Computed values

[DFT-HSE06] trigonal HfV3Si2C2 (P3m1): formation enthalpy = -0.65 eV atom⁻¹
[DFT-r2SCAN] tetragonal CuPtNiAl3 (P4mm): formation enthalpy = -0.65 eV atom⁻¹
[MS-PBEl] tetragonal aluminium thiophosphate (AlPS4) (I-4) (remark: doubtful: it includes the strain energy of another functional's geometry): formation enthalpy = -0.57 eV atom⁻¹
[DFT-r2SCAN] trigonal Sc2InGa3N6 (P-3m1): formation enthalpy = -0.80 eV atom⁻¹
[PBEsol+D3] rhombohedral Na2SrGeI6 (R3): formation enthalpy = -1.52 eV atom⁻¹
[optPBE-vdW] hexagonal KLiSe (P-6m2): formation enthalpy = -1.24 eV atom⁻¹
[optPBE-vdW] orthorhombic Ti3PtB4 (Pmmm): formation enthalpy = -0.98 eV atom⁻¹
[r2SCAN+D3(BJ)] rhombohedral ordered Hf0.25Zr0.75Br2 (R3m): formation enthalpy = -1.66 eV atom⁻¹
[DFT-r2SCAN] hexagonal Mg7Sb (P-6m2): formation enthalpy = -0.07 eV atom⁻¹
[DFT-PBEsol] orthorhombic Y2HfNiCu2Al3 (Amm2): formation enthalpy = -0.49 eV atom⁻¹
[SG4] orthorhombic Zr2Zn3Si (Pmm2): formation enthalpy = -0.49 eV atom⁻¹
[DFT-HSE06] ReB2-type RuB2 (P63/mmc) (remark: doubtful: it includes the strain energy of another functional's geometry): formation enthalpy = -0.35 eV atom⁻¹
[BEEF-vdW] cubic Ta3As (Pm-3n): formation enthalpy = -0.12 eV atom⁻¹
[DFT-PBEsol] CaGaAlS4 (Cmcm): formation enthalpy = -1.24 eV atom⁻¹
[vdW-DF-cx] cubic potassium tetrahydrogallate (KGaH4) (F-43m): formation enthalpy = -0.23 eV atom⁻¹
[DFT (LDA)] orthorhombic silicon dioxide (SiO2) (Ibam) (remark: doubtful: it includes the strain energy of another functional's geometry): formation enthalpy = -3.03 eV atom⁻¹; vs experimental value: SiO2 (quartz α): formation enthalpy -910.9 kJ/mol, or -3.1468 eV/atom